DFT results

Crystal, Symmetry, System, Theory, Result
Mn2FeS4, "Cm, monoclinic", "v_S[0] (site 3 of 3), 28-atom host supercell", r2SCAN meta-GGA, electronic density of states near the Fermi level (within about 0.4 eV) 0.470 states/eV per atom; spin polarization near EF -1.75 %; net spin magnetisation per cell 5.446 μB; largest atomic spin magnetic moment 4.176 μB
Ti10Al3Sb3, P-62m, "Sn substituting for Sb, 1 in 6", r²SCAN+SOC, electronic density of states near the Fermi level (within about 0.4 eV) 0.776 states/eV per atom
SiSn, "P2/m, monoclinic", "Sn_i[0], 24-atom host supercell", HSEsol, electronic density of states near the Fermi level (within about 0.4 eV) 0.292 states/eV per atom
GaIn3PSb3, "R3m, rhombohedral", "Se_P, 1/4 substitution", r2SCAN meta-GGA, electronic density of states near the Fermi level (within about 0.4 eV) 0.120 states/eV per atom
InTa3, "Pm-3n, cubic", -, HISS, electronic density of states near the Fermi level (within about 0.4 eV) 0.993 states/eV per atom
Ag2HgSnSe2Te2, Fmm2, "Cd substituting for Hg, 1 in 4", DFT (PBEsol), electronic density of states near the Fermi level (within about 0.4 eV) 0.164 states/eV per atom
SnSi3C, "Imm2, orthorhombic", -, r2SCAN meta-GGA, electronic density of states near the Fermi level (within about 0.4 eV) 0.078 states/eV per atom
AlCuPt2, "P4/mmm, tetragonal", "Sc_Cu, 1/8 substitution", DFT (PBEsol), electronic density of states near the Fermi level (within about 0.4 eV) 0.258 states/eV per atom